Calculated properties

crystal  symmetry  method  result
TlSr2OsO6  P1  r2SCAN  saturation magnetisation μ_0M_s 0.076 T
AcTaS4  I4_1/amd  r²SCAN+rVV10  formation energy from the elements -1.66 eV atom⁻¹